Computed values

| Compound | Symmetry | Functional | Remark | Mean Fermi speed [10⁵ m/s] |
|---|---|---|---|---|
| α-Hf | - | rev-vdW-DF2 | doubtful | 3.672 |
| MoCo | P4/mmm | AM05 | - | 5.287 |